formula  space group  system  method  remark  result
delafossite YCuO<sub>2</sub>  R-3m, No. 166  point defect Ni<sub>i</sub>  r2SCAN  with one Cu atom pushed out of its site, with the framework broken  single-atom nickel binding energy in the host -2.28 eV
Ge<sub>5</sub>Si<sub>11</sub>  P1, No. 1  point defect Ni<sub>i</sub>  r2SCAN  -  single-atom nickel binding energy in the host -0.70 eV; volume occupied by a single inserted Ni atom 4.9 Å^3; change in total magnetization of the cell upon insertion of one Ni atom 0.00 μB
Hf<sub>4</sub>Co<sub>2</sub>Cd<sub>5</sub>  P2/m, No. 10  point defect Ni<sub>i</sub>  r2SCAN  -  single-atom nickel binding energy in the host -0.10 eV; volume occupied by a single inserted Ni atom 6.6 Å^3; change in total magnetization of the cell upon insertion of one Ni atom 0.00 μB
α-Ta5Si3  I4/mcm  interstitial Ni  r2SCAN  -  single-atom nickel binding energy in the host -3.21 eV; volume occupied by a single inserted Ni atom 15.3 Å^3; change in total magnetization of the cell upon insertion of one Ni atom 0.00 μB